Crystal & Case & Method & Cadmium–oxygen distance for the 2 closest oxygen neighbors [angstrom] & Radial force constant k$_r$ between Cd and each of its 2 nearest O neighbours [eV/Å²] & Cadmium–oxygen separation for the 3rd to 4th closest neighbouring oxygen atoms [angstrom] & Cd–O stretching force constant for the 3rd to 4th nearest O atoms [eV/Å²] & Interatomic distance r between Cd and its 5th–6th closest O atoms [angstrom] & Cd–O stretching force constant for the 5th to 6th nearest O atoms [eV/Å²] \\
\hline
bixbyite In$_2$O$_3$ & Cd$_{In}$ defect, indium site of C2 point symmetry, defect with charge -1 e & r²SCAN & 2.23 & 4.8 & 2.33 & 2.3 & 2.35 & 2.3 \\